Formula  Space group  Case  experiment  Theory  Remark  Result
CaAuZn<sub>2</sub>(0 1 0) surface  Cmcm  slab thickness = 9.9 Å  -  HSE06  doubtful  near-Fermi-level density of states (DOS, window half-width ≈ 0.2 eV) 0.480 states/eV per atom
Co3Pd  P4/mmm  neutral O interstitial, 32-atom cell  -  PBEsol  -  near-Fermi-level density of states (DOS, window half-width ≈ 0.4 eV) 1.075 states/eV per atom; spin polarization ratio near the Fermi energy -61.76 %; net spin magnetisation per cell 43.48 Bohr magnetons; largest on-site spin moment 1.796 Bohr magnetons
Ni4GeSi  Pmn21  (100) surface, 7.5 Å film  -  BLYP  -  near-Fermi-level density of states (DOS, window half-width ≈ 0.2 eV) 0.655 states/eV per atom
A15 V<sub>3</sub>Al  -  Nb on the Al site, 1-in-8 replacement  -  PBEsol  -  near-Fermi-level density of states (DOS, window half-width ≈ 0.4 eV) 1.355 states/eV per atom
NiRhF<sub>6</sub>  R-3  Mg on the Ni site, 1-in-4 replacement  -  r2SCAN  -  ΔE<sub>sub</sub> -4.6 eV
NiAuAgIn2  P3m1  neutral B interstitial, 30-atom cell, from the pure elements  -  vdW-DF2  doubtful: it includes the strain energy of another functional's geometry  defect formation enthalpy ΔH<sub>f</sub> 1.0 eV
Ca2LaAl9  R-3m  Hf substituting for Ca, 1 in 8  -  r2SCAN  -  cell parameter a 5.627 Å; length of lattice vector c 26.48 Å; average bond length at the dopant site (16 nearest neighbors) 3.282 Å; relative change in volume per atom -1.585 %
Ti3InS6  R-3  -  -  MACE-MPA-0 (machine-learned potential)  -  volume 23 Å³ per atom
ZrTiSe4  P2/m  -  -  optB88-vdW  -  near-Fermi-level density of states (DOS, window half-width ≈ 0.4 eV) 0.286 states/eV per atom
Ba<sub>2</sub>AgSi  R3m  -  -  MACE-MPA-0 (machine-learned potential)  -  ΔH<sub>f</sub> -0.3 eV/atom
IrCo<sub>7</sub>  Fm-3m  Ni on the Co site (next to 12 Co), 1-in-28 replacement  -  r2SCAN  -  ΔE<sub>sub</sub> 0.1 eV
V<sub>3</sub>C  Cmcm  Si on the C site, 1-in-6 replacement  -  PBEsol  -  near-Fermi-level density of states (DOS, window half-width ≈ 0.4 eV) 0.629 states/eV per atom
CaMg<sub>2</sub>Cu<sub>4</sub>  -  (100) slab, approximately 13 Å thick, indexed in the ordered unit cell, with Co on the outermost Cu sites  -  HSE06  -  calculated bandgap 0.0 eV
hexagonal zinc sulphide  -  W on the Zn site, 1-in-18 replacement  undoped ZnS (2H, P63mc): band gap 3.89 eV  GW (G₀W₀@HSE06)  -  calculated max. energy gap near E<sub>F</sub> 2.657 eV; calculated electronic gap between occupied and empty levels 1.046 eV
CrPt<sub>6</sub>Au  P4/mmm  -  -  OFR2  -  near-Fermi-level density of states (DOS, window half-width ≈ 0.4 eV) 1.107 states/eV per atom; spin polarization ratio near the Fermi energy 27.71 %; largest on-site spin moment 2.616 Bohr magnetons
Zr<sub>4</sub>N<sub>4</sub>BrClI<sub>2</sub>  Fmm2  -  -  rev-vdW-DF2  -  mixing enthalpy with respect to Pmm2 Zr<sub>2</sub>N<sub>2</sub>BrI and Pmm2 Zr<sub>2</sub>N<sub>2</sub>ClI 0.111 meV atom⁻¹